{"formula": "Ba5Ca (110)", "sg": "P4/mmm", "case": "10.3-Å-thick slab", "xc": "vdW-DF2", "workfunction [eV]": 2.75}